Relaxed structures from a DFT study of F on C's site next to Si on C's site in SiC (P63mc)

They can include metastable forms and reference structures, such as a clean host or a free molecule. Learned potentials proposed many of the starting structures, and made any amorphous part.

A periodic cell (C198FSi201, net moment 1 μB), relaxed in DD-r2SCAN (15.1% exact exchange):
400
Lattice="15.3472 0 0 -7.6736 13.2911 0 0 0 20.0951" pbc="T T T"
Si 0.002 5.315 0
Si 3.07 5.315 -0.001
C 3.087 0.011 1.84
C 15.328 0.016 1.839
C -4.59 7.972 1.846
C 7.672 7.957 1.833
C -6.135 10.643 1.839
C 6.106 10.649 1.819
C 6.14 -0.001 1.879
C 9.206 0 1.882
C 12.27 0.004 1.873
C -1.538 2.661 1.879
C 1.536 2.655 1.882
C 4.606 2.656 1.882
C 7.674 2.656 1.88
C 10.741 2.658 1.879
C -3.068 5.316 1.879
C 0.003 5.313 1.883
C 3.072 5.314 1.883
C 6.138 5.304 1.864
C 9.211 5.304 1.858
C -1.53 7.973 1.879
C 1.536 7.973 1.881
C 4.596 7.978 1.862
C -3.06 10.634 1.864
C 0 10.632 1.881
C 3.063 10.635 1.877
Si 7.63 9.752 2.37
Si -6.14 12.458 2.411
Si -0.005 1.777 2.504
Si 3.073 1.769 2.508
Si 6.14 1.77 2.511
Si 9.208 1.772 2.511
Si 12.276 1.774 2.507
Si -1.534 4.431 2.511
Si 1.538 4.426 2.514
Si 4.606 4.425 2.511
Si 7.676 4.429 2.503
Si 10.745 4.428 2.506
Si -3.062 7.087 2.505
Si 0.005 7.085 2.509
Si 3.07 7.086 2.509
Si 6.12 7.074 2.465
Si 9.232 7.075 2.454
Si -4.583 9.735 2.454
Si -1.53 9.744 2.508
Si 1.533 9.745 2.51
Si 4.597 9.748 2.495
Si -3.068 12.404 2.498
Si 0 12.404 2.511
Si 3.066 12.406 2.509
Si 6.132 12.41 2.485
C 7.616 9.771 4.202
C 6.118 7.074 4.344
C 9.248 7.072 4.325
C -6.145 12.467 4.259
C -0.005 1.772 4.398
C 3.071 1.751 4.406
C 6.141 1.766 4.401
C 9.209 1.772 4.401
C 12.277 1.775 4.396
C -1.532 4.432 4.4
C 1.542 4.419 4.405
C 4.61 4.42 4.404
C 7.679 4.43 4.397
C 10.748 4.429 4.396
C -3.064 7.094 4.396
C 0.009 7.081 4.397
C 3.075 7.085 4.4
C -1.537 9.741 4.399
C 1.534 9.743 4.4
C 4.6 9.749 4.394
C -4.61 9.752 4.36
C -3.071 12.397 4.391
C -0.001 12.401 4.402
C 3.066 12.406 4.4
C 6.131 12.411 4.381
Si 9.159 10.668 4.569
Si 7.685 7.993 4.759
Si 9.205 0 5.024
Si 12.271 0.007 5.02
Si 1.538 2.643 5.027
Si 4.602 2.643 5.025
Si -1.536 2.66 5.022
Si 7.674 2.657 5.023
Si 10.745 2.658 5.022
Si -3.066 5.319 5.024
Si 0.008 5.308 5.023
Si 3.077 5.31 5.026
Si 6.146 5.315 5.019
Si 9.215 5.315 5.016
Si -4.601 7.979 5.023
Si -1.521 7.967 5.021
Si 1.539 7.969 5.022
Si 4.608 7.978 5.019
Si -3.067 10.635 5.025
Si 0.001 10.629 5.025
Si 3.064 10.634 5.024
Si 6.129 10.645 5.001
Si -4.615 13.257 5.013
Si -1.537 13.285 5.023
Si 7.666 13.289 5.003
F 8.878 10.88 6.137
C 9.201 0.002 6.909
C 12.257 0.026 6.905
C 15.326 0 6.906
C 1.541 2.624 6.912
C 4.587 2.612 6.909
C 10.751 2.65 6.906
C -1.534 2.662 6.907
C 7.673 2.653 6.908
C -3.055 5.31 6.91
C 0.017 5.298 6.908
C 3.079 5.304 6.911
C 6.132 5.291 6.91
C 9.252 5.272 6.906
C -4.491 7.963 6.91
C -1.476 7.952 6.904
C 1.536 7.964 6.906
C 4.558 7.977 6.91
Si 7.841 8.17 6.916
C -3.009 10.608 6.905
C 0.015 10.626 6.909
C 3.057 10.636 6.909
C 6.08 10.709 6.907
C -4.654 13.158 6.914
C -1.54 13.278 6.907
Si 1.528 0.838 7.547
Si 4.572 0.824 7.536
Si 7.664 0.883 7.536
Si 10.733 0.894 7.537
Si 13.8 0.896 7.537
Si 0.009 3.527 7.537
Si 3.068 3.525 7.537
Si 6.123 3.515 7.537
Si 9.226 3.523 7.535
Si 12.281 3.544 7.537
Si -1.513 6.187 7.536
Si 1.544 6.192 7.537
Si 4.61 6.204 7.546
Si 10.764 6.206 7.548
Si -2.979 8.834 7.533
Si 0.023 8.853 7.538
Si 3.043 8.859 7.538
Si -1.514 11.511 7.537
Si 1.531 11.521 7.538
Si 4.566 11.564 7.538
Si 7.71 6.069 7.602
Si 5.966 8.984 7.623
Si 9.629 9.167 7.737
Si -4.574 11.343 7.668
Si 7.54 11.59 7.686
C 1.528 0.873 9.441
C 4.596 0.877 9.429
C 7.668 0.886 9.427
C 10.737 0.891 9.429
C 13.804 0.896 9.432
C 0.002 3.54 9.428
C 3.068 3.539 9.428
C 6.134 3.539 9.428
C 9.21 3.543 9.429
C 12.276 3.548 9.429
C -1.528 6.199 9.429
C 1.539 6.2 9.428
C 4.609 6.207 9.438
C 10.746 6.21 9.442
C -3.051 8.859 9.435
C 0.007 8.858 9.43
C 3.063 8.862 9.432
C -1.531 11.515 9.431
C 1.529 11.521 9.429
C 4.584 11.532 9.435
C 7.677 6.177 9.48
C 6.102 8.894 9.498
C -4.586 11.528 9.525
C 7.624 11.543 9.542
C 9.257 8.887 9.554
Si 9.204 0.002 10.049
Si 4.601 2.651 10.047
Si 7.672 2.658 10.048
Si 0.005 5.312 10.049
Si 3.072 5.313 10.05
Si -1.538 13.287 10.049
Si 3.07 0.006 10.08
Si 12.27 0.009 10.056
Si 15.328 0.024 10.095
Si -1.537 2.665 10.052
Si 1.534 2.652 10.051
Si 10.743 2.66 10.051
Si -3.066 5.319 10.053
Si 6.136 5.307 10.068
Si 9.218 5.31 10.072
Si -4.575 7.974 10.102
Si -1.522 7.97 10.056
Si 1.535 7.971 10.053
Si 4.588 7.977 10.079
Si 7.677 7.985 10.051
Si -3.053 10.627 10.084
Si 0.001 10.631 10.052
Si 3.059 10.636 10.054
Si -6.143 10.659 10.128
Si 6.098 10.653 10.118
C 6.137 -0.001 11.934
C 9.206 0.001 11.933
C 12.275 0.005 11.939
C -1.535 2.663 11.937
C 1.535 2.66 11.937
C 4.603 2.657 11.933
C 7.673 2.659 11.932
C 10.743 2.661 11.935
C -3.065 5.317 11.938
C 0.003 5.315 11.934
C 3.069 5.314 11.935
C 6.134 5.313 11.946
C 9.215 5.315 11.949
C -1.528 7.971 11.941
C 1.536 7.972 11.937
C 7.672 7.978 11.943
C 0 10.631 11.936
C 3.065 10.633 11.938
C -0.003 0.017 11.969
C 3.067 0.009 11.958
C -4.586 7.97 11.972
C 4.595 7.971 11.955
C -6.145 10.648 11.992
C -3.061 10.628 11.959
C 6.123 10.638 11.983
Si -0.001 1.784 12.576
Si 3.069 1.778 12.571
Si 6.138 1.772 12.56
Si 9.208 1.774 12.56
Si 12.277 1.777 12.564
Si -1.533 4.432 12.564
Si 1.536 4.43 12.562
Si 4.602 4.428 12.565
Si 7.674 4.43 12.565
Si 10.749 4.431 12.568
Si -3.058 7.084 12.58
Si 0.004 7.086 12.565
Si 3.065 7.083 12.571
Si 6.137 7.089 12.569
Si 9.21 7.09 12.571
Si -4.601 9.748 12.585
Si -1.528 9.742 12.574
Si 1.533 9.745 12.564
Si 4.592 9.744 12.583
Si 7.666 9.749 12.585
Si -6.142 12.42 12.592
Si -3.069 12.407 12.571
Si -0.001 12.404 12.561
Si 3.066 12.407 12.563
Si 6.134 12.415 12.582
C 6.138 1.773 14.45
C -0.001 1.781 14.461
C 3.069 1.778 14.458
C 9.208 1.773 14.45
C 12.278 1.776 14.452
C -1.533 4.433 14.453
C 1.535 4.432 14.452
C 4.602 4.43 14.453
C 7.674 4.43 14.453
C 10.747 4.431 14.455
C -3.063 7.086 14.464
C 0.002 7.087 14.454
C 3.066 7.085 14.457
C 6.137 7.088 14.456
C 9.208 7.089 14.457
C -4.602 9.748 14.467
C -1.531 9.744 14.459
C 1.533 9.745 14.453
C 4.596 9.745 14.465
C 7.669 9.747 14.467
C -6.141 12.414 14.472
C -3.069 12.407 14.457
C 0 12.404 14.45
C 3.067 12.406 14.451
C 6.136 12.411 14.465
Si -0.003 0.008 15.079
Si 3.071 0.006 15.076
Si 6.14 0.001 15.07
Si 9.207 0.001 15.07
Si 12.273 0.005 15.072
Si -1.536 2.663 15.074
Si 1.535 2.663 15.076
Si 4.604 2.66 15.072
Si 7.673 2.658 15.069
Si 10.743 2.659 15.071
Si -3.066 5.315 15.076
Si 0.001 5.316 15.073
Si 3.068 5.315 15.074
Si 6.137 5.315 15.07
Si 9.21 5.316 15.07
Si -4.601 7.973 15.074
Si -1.53 7.973 15.077
Si 1.534 7.973 15.074
Si 4.6 7.972 15.074
Si 7.672 7.973 15.074
Si -6.14 10.636 15.076
Si -3.066 10.633 15.074
Si 0.001 10.632 15.073
Si 3.063 10.633 15.073
Si 6.133 10.635 15.075
C -0.003 0.006 16.957
C 3.072 0.004 16.955
C 6.141 0.001 16.952
C 9.207 0.001 16.953
C 12.272 0.005 16.951
C -1.537 2.662 16.955
C 1.535 2.662 16.957
C 4.605 2.66 16.953
C 7.673 2.657 16.952
C 10.743 2.659 16.953
C -3.067 5.315 16.957
C 0.001 5.317 16.957
C 3.068 5.315 16.957
C 6.137 5.314 16.951
C 9.209 5.314 16.95
C -4.602 7.973 16.954
C -1.531 7.974 16.958
C 1.533 7.974 16.956
C 4.6 7.973 16.954
C 7.672 7.972 16.952
C -6.139 10.635 16.954
C -3.065 10.634 16.953
C 0.001 10.633 16.956
C 3.063 10.634 16.953
C 6.133 10.635 16.953
Si 1.535 0.89 17.578
Si 4.609 0.889 17.577
Si 7.674 0.887 17.581
Si 10.739 0.888 17.581
Si 13.806 0.891 17.576
Si -0.001 3.545 17.584
Si 3.07 3.545 17.584
Si 6.139 3.542 17.579
Si 9.208 3.542 17.577
Si 12.276 3.545 17.584
Si -1.533 6.202 17.585
Si 1.535 6.202 17.585
Si 4.603 6.201 17.58
Si 7.673 6.197 17.571
Si 10.744 6.2 17.577
Si -3.065 8.861 17.576
Si 0.001 8.862 17.584
Si 3.066 8.862 17.579
Si 6.135 8.86 17.572
Si 9.209 8.86 17.57
Si -4.6 11.521 17.572
Si -1.532 11.521 17.58
Si 1.532 11.521 17.583
Si 4.595 11.524 17.572
Si 7.671 11.522 17.571
C 1.535 0.889 19.463
C 4.613 0.891 19.461
C 7.674 0.886 19.471
C 10.738 0.888 19.47
C 13.802 0.892 19.46
C 0 3.544 19.474
C 3.071 3.544 19.474
C 6.139 3.54 19.467
C 9.207 3.539 19.464
C 12.275 3.545 19.472
C -1.533 6.202 19.474
C 1.536 6.202 19.474
C 4.603 6.201 19.468
C 7.673 6.192 19.454
C 10.744 6.199 19.463
C -3.063 8.862 19.462
C 0.002 8.861 19.473
C 3.066 8.863 19.466
C 6.135 8.861 19.455
C 9.21 8.859 19.454
C -4.597 11.523 19.455
C -1.531 11.522 19.468
C 1.531 11.521 19.472
C 4.589 11.527 19.452
C 7.669 11.523 19.455
Si 3.08 0.008 20.065
Si 6.141 0.001 20.089
Si 9.206 0.001 20.093
Si 12.27 0.004 20.084
Si 15.336 0.009 20.063
Si 1.535 2.658 20.092
Si 4.606 2.658 20.091
Si 7.673 2.657 20.09
Si 10.741 2.658 20.091
Si 13.81 2.66 20.091
Si -3.069 5.316 20.091
Si 6.139 5.309 20.08
Si 9.208 5.308 20.075
Si -4.597 7.973 20.066
Si -1.532 7.974 20.09
Si 1.535 7.975 20.093
Si 4.599 7.976 20.078
Si 7.672 7.963 20.055
Si -6.134 10.636 20.053
Si -3.063 10.635 20.076
Si 0 10.633 20.093
Si 3.064 10.635 20.087
Si 6.12 10.642 20.05

A periodic cell (C198FSi201, charge +3), relaxed in r2SCAN:
400
Lattice="15.3894 0 0 -7.6947 13.3276 0 0 0 20.1543" pbc="T T T"
C 3.087 0.007 1.878
C 6.157 0 1.887
C 9.231 0.001 1.888
C 12.305 0.003 1.882
C 15.38 0.008 1.876
C -1.54 2.666 1.887
C 1.539 2.665 1.89
C 4.617 2.663 1.887
C 7.694 2.663 1.885
C 10.771 2.663 1.885
C -3.076 5.328 1.885
C 0.001 5.329 1.889
C 3.077 5.329 1.887
C 6.153 5.315 1.864
C 9.236 5.316 1.862
C -4.6 7.988 1.854
C -1.535 7.996 1.886
C 1.536 7.996 1.886
C 4.602 8 1.864
C 7.691 7.984 1.865
C -6.147 10.667 1.9
C -3.065 10.665 1.876
C 0.001 10.663 1.888
C 3.072 10.664 1.885
C 6.129 10.674 1.85
Si -4.572 9.747 2.449
Si 7.649 9.778 2.399
Si -0.003 1.788 2.511
Si 3.08 1.786 2.512
Si 6.157 1.778 2.514
Si 9.232 1.777 2.514
Si 12.308 1.78 2.51
Si -1.537 4.442 2.513
Si 1.539 4.443 2.516
Si 4.614 4.438 2.51
Si 7.694 4.439 2.503
Si 10.776 4.436 2.508
Si -3.064 7.098 2.506
Si 0.003 7.104 2.513
Si 3.07 7.105 2.51
Si 6.118 7.084 2.457
Si 9.262 7.083 2.451
Si -1.527 9.769 2.511
Si 1.536 9.771 2.512
Si 4.601 9.771 2.498
Si -3.069 12.442 2.505
Si 0.001 12.439 2.515
Si 3.071 12.44 2.512
Si 6.142 12.447 2.495
Si -6.155 12.489 2.452
C 6.113 7.085 4.338
C 9.276 7.083 4.334
C 7.655 9.805 4.303
C 0 1.771 4.415
C 3.076 1.769 4.415
C 6.156 1.776 4.414
C 9.233 1.778 4.414
C 12.311 1.78 4.409
C -1.536 4.441 4.413
C 1.541 4.437 4.417
C 4.615 4.437 4.412
C 7.696 4.444 4.408
C 10.777 4.439 4.409
C -3.073 7.108 4.411
C 0 7.104 4.411
C 3.072 7.107 4.411
C -4.598 9.761 4.392
C -1.541 9.772 4.415
C 1.535 9.771 4.413
C 4.612 9.775 4.408
C -3.076 12.437 4.411
C -0.001 12.438 4.415
C 3.073 12.44 4.413
C 6.144 12.446 4.402
C -6.158 12.462 4.396
Si 9.23 10.662 4.469
Si 7.695 7.973 4.71
Si 3.097 0.002 5.025
Si 6.164 0.005 5.035
Si 9.229 0.004 5.036
Si 12.293 0.013 5.028
Si 15.364 0.003 5.014
Si 1.54 2.663 5.037
Si 4.618 2.663 5.033
Si 7.696 2.665 5.036
Si 10.772 2.664 5.033
Si 13.847 2.668 5.029
Si -3.074 5.325 5.032
Si 0.003 5.328 5.036
Si 3.078 5.329 5.037
Si 6.154 5.322 5.026
Si 9.239 5.315 5.025
Si -1.53 7.992 5.035
Si 1.533 7.993 5.035
Si 4.603 7.997 5.027
Si 10.778 7.976 5.015
Si -3.058 10.674 5.028
Si 0.003 10.663 5.034
Si 3.065 10.665 5.031
Si 6.125 10.684 5.005
C 0.004 0.001 6.918
C 6.155 0 6.929
C 9.227 0.004 6.929
C 12.289 0.028 6.925
C -1.533 2.672 6.922
C 1.539 2.653 6.93
C 4.605 2.653 6.924
C 7.694 2.665 6.929
C 10.782 2.657 6.925
C -3.061 5.324 6.926
C 0.007 5.324 6.927
C 3.078 5.328 6.93
C 6.136 5.301 6.927
C 9.276 5.283 6.926
C -4.517 7.987 6.925
C -1.511 7.99 6.926
C 1.516 7.991 6.925
C 4.537 8.001 6.93
Si 7.665 8.085 6.855
C -3.053 10.656 6.93
C 0.005 10.658 6.927
C 3.055 10.664 6.926
C 6.086 10.727 6.919
C -4.626 13.313 6.924
F -5.826 10.683 7.103
Si 1.544 0.897 7.583
Si 4.633 0.902 7.567
Si 7.695 0.893 7.563
Si 10.755 0.902 7.564
Si 13.808 0.929 7.571
Si 6.142 3.532 7.563
Si 9.253 3.523 7.562
Si 0.006 3.556 7.565
Si 3.076 3.554 7.564
Si 12.312 3.551 7.564
Si 7.717 6.024 7.644
Si -1.523 6.212 7.565
Si 1.538 6.216 7.563
Si 4.608 6.219 7.574
Si 10.8 6.18 7.579
Si -3.002 8.872 7.581
Si 0.007 8.881 7.566
Si 3.021 8.88 7.565
Si -4.412 11.648 7.646
Si -1.5 11.56 7.568
Si 1.526 11.56 7.565
Si 4.53 11.609 7.571
Si 9.471 8.781 7.739
Si 5.91 9.008 7.678
Si 7.355 11.74 7.701
C 1.54 0.887 9.466
C 4.617 0.89 9.458
C 7.693 0.891 9.456
C 10.769 0.893 9.458
C 13.847 0.892 9.459
C 0.001 3.553 9.457
C 3.078 3.554 9.457
C 6.153 3.551 9.457
C 9.238 3.551 9.458
C 12.313 3.554 9.457
C -1.534 6.218 9.458
C 1.54 6.22 9.457
C 4.619 6.224 9.468
C 7.698 6.187 9.511
C 10.777 6.221 9.47
C -3.06 8.884 9.469
C 0.003 8.886 9.459
C 3.066 8.888 9.461
C 6.114 8.909 9.53
C 9.289 8.899 9.536
C -4.6 11.561 9.47
C -1.534 11.553 9.458
C 1.534 11.555 9.457
C 4.603 11.562 9.462
C 7.679 11.552 9.473
Si 0 0.036 10.114
Si 3.086 0.024 10.108
Si 6.162 0.004 10.09
Si 9.23 0.004 10.087
Si 12.299 0.012 10.097
Si -1.539 2.677 10.09
Si 1.541 2.677 10.091
Si 4.616 2.67 10.089
Si 7.695 2.666 10.086
Si 10.774 2.666 10.09
Si -3.067 5.327 10.092
Si 0.005 5.331 10.087
Si 3.076 5.332 10.088
Si 6.144 5.317 10.11
Si 9.245 5.314 10.116
Si -4.566 7.979 10.143
Si -1.519 7.989 10.096
Si 1.534 7.993 10.091
Si 4.584 7.989 10.122
Si 7.679 7.986 10.093
Si -6.139 10.681 10.112
Si -3.049 10.655 10.11
Si 0.005 10.66 10.09
Si 3.061 10.662 10.092
Si 6.112 10.666 10.143
C -0.002 0.004 11.98
C 3.079 0.003 11.979
C 6.156 0.002 11.971
C 9.233 0.002 11.97
C 12.31 0.004 11.975
C -1.538 2.667 11.972
C 1.54 2.666 11.972
C 4.616 2.666 11.972
C 7.695 2.667 11.97
C 10.774 2.667 11.972
C -3.074 5.33 11.975
C 0.002 5.33 11.971
C 3.077 5.33 11.973
C 6.151 5.328 11.985
C 9.241 5.328 11.988
C -4.603 7.992 12.001
C -1.534 7.995 11.977
C 1.538 7.995 11.974
C 4.607 7.994 11.992
C 7.696 8 11.971
C -6.156 10.674 11.975
C -3.074 10.663 11.979
C 0 10.663 11.972
C 3.075 10.664 11.974
C 6.151 10.675 11.998
Si 0 1.787 12.611
Si 3.08 1.784 12.61
Si 6.157 1.78 12.605
Si 9.234 1.779 12.604
Si 12.31 1.782 12.608
Si -1.535 4.443 12.607
Si 1.539 4.444 12.607
Si 4.612 4.442 12.612
Si 7.695 4.44 12.611
Si 10.779 4.44 12.614
Si -3.064 7.101 12.622
Si 0.004 7.105 12.609
Si 3.07 7.103 12.616
Si 6.151 7.105 12.612
Si 9.236 7.104 12.614
Si -4.61 9.775 12.615
Si -1.532 9.771 12.611
Si 1.537 9.772 12.607
Si 4.606 9.773 12.619
Si 7.692 9.775 12.612
Si -6.154 12.45 12.617
Si -3.072 12.444 12.61
Si 0.001 12.44 12.605
Si 3.074 12.442 12.607
Si 6.149 12.451 12.621
C 0 1.779 14.498
C 3.078 1.778 14.498
C 6.155 1.778 14.495
C 9.234 1.778 14.495
C 12.312 1.779 14.496
C -1.537 4.442 14.497
C 1.539 4.442 14.497
C 4.614 4.442 14.5
C 7.695 4.442 14.498
C 10.776 4.442 14.501
C -3.073 7.106 14.505
C 0.001 7.107 14.498
C 3.075 7.106 14.503
C 6.156 7.109 14.498
C 9.234 7.109 14.499
C -4.617 9.776 14.499
C -1.538 9.773 14.499
C 1.538 9.773 14.497
C 4.615 9.775 14.502
C 7.696 9.776 14.497
C -6.156 12.442 14.5
C -3.077 12.441 14.497
C 0 12.44 14.495
C 3.077 12.441 14.496
C 6.155 12.445 14.503
Si -0.001 0.005 15.124
Si 3.08 0.003 15.121
Si 6.158 0.002 15.119
Si 9.233 0.002 15.119
Si 12.308 0.004 15.121
Si -1.539 2.667 15.121
Si 1.539 2.668 15.121
Si 4.617 2.666 15.12
Si 7.695 2.665 15.118
Si 10.773 2.665 15.12
Si -3.074 5.328 15.124
Si 0.001 5.33 15.122
Si 3.076 5.329 15.123
Si 6.155 5.329 15.119
Si 9.235 5.328 15.119
Si -4.615 7.995 15.12
Si -1.535 7.995 15.123
Si 1.537 7.996 15.122
Si 4.614 7.995 15.12
Si 7.695 7.996 15.119
Si -6.155 10.665 15.12
Si -3.075 10.664 15.12
Si 0.001 10.663 15.12
Si 3.074 10.664 15.12
Si 6.154 10.665 15.12
C 0 0.002 17.009
C 3.078 0.001 17.007
C 6.156 0.001 17.005
C 9.233 0 17.006
C 12.309 0.003 17.005
C -1.539 2.666 17.007
C 1.539 2.666 17.007
C 4.616 2.665 17.006
C 7.694 2.664 17.003
C 10.773 2.665 17.006
C -3.075 5.329 17.008
C 0 5.33 17.008
C 3.076 5.33 17.008
C 6.154 5.33 17.004
C 9.234 5.329 17.003
C -4.615 7.997 17.006
C -1.536 7.996 17.007
C 1.537 7.996 17.007
C 4.614 7.996 17.005
C 7.695 7.997 17.004
C -6.155 10.664 17.006
C -3.076 10.663 17.005
C 0 10.662 17.006
C 3.075 10.663 17.004
C 6.155 10.664 17.006
Si 1.54 0.891 17.632
Si 4.619 0.89 17.631
Si 7.695 0.889 17.633
Si 10.77 0.889 17.633
Si 13.847 0.891 17.632
Si 0 3.555 17.636
Si 3.078 3.554 17.635
Si 6.156 3.551 17.629
Si 9.233 3.55 17.629
Si 12.311 3.553 17.635
Si -1.537 6.219 17.635
Si 1.538 6.219 17.636
Si 4.615 6.218 17.631
Si 7.694 6.216 17.625
Si 10.774 6.216 17.627
Si -3.073 8.885 17.627
Si 0.001 8.886 17.635
Si 3.074 8.886 17.63
Si 6.153 8.884 17.625
Si 9.234 8.885 17.625
Si -4.614 11.552 17.627
Si -1.536 11.552 17.631
Si 1.537 11.552 17.633
Si 4.611 11.554 17.626
Si 7.694 11.552 17.628
C 1.539 0.889 19.529
C 4.62 0.889 19.528
C 7.694 0.888 19.53
C 10.769 0.889 19.529
C 13.846 0.89 19.528
C 6.155 3.548 19.523
C 9.233 3.548 19.522
C 0 3.553 19.532
C 3.078 3.553 19.532
C 12.311 3.552 19.531
C -1.538 6.219 19.531
C 1.539 6.219 19.532
C 4.615 6.218 19.525
C 7.694 6.214 19.519
C 10.774 6.215 19.521
C -3.072 8.887 19.521
C 0 8.886 19.531
C 3.072 8.888 19.523
C 6.152 8.885 19.52
C 9.235 8.886 19.527
C -4.613 11.552 19.528
C -1.536 11.553 19.527
C 1.536 11.552 19.53
C 4.607 11.555 19.518
C 7.695 11.551 19.529
Si -0.005 0.007 20.132
Si 3.083 0.006 20.134
Si 6.158 0.001 20.147
Si 9.232 0 20.149
Si 12.305 0.002 20.142
Si -1.54 2.667 20.148
Si 1.539 2.668 20.149
Si 4.617 2.666 20.147
Si 7.694 2.663 20.146
Si 10.771 2.664 20.147
Si -3.076 5.328 20.145
Si 3.077 5.33 20.148
Si 6.153 5.322 20.132
Si 9.234 5.32 20.13
Si -4.606 7.992 20.119
Si -1.534 7.995 20.146
Si 1.537 7.996 20.148
Si 4.606 7.997 20.131
Si 7.69 7.988 20.12
Si -6.15 10.665 20.122
Si -3.068 10.663 20.132
Si 0.001 10.662 20.148
Si 3.072 10.663 20.143
Si 6.14 10.666 20.117
Si 0.001 5.33 20.15
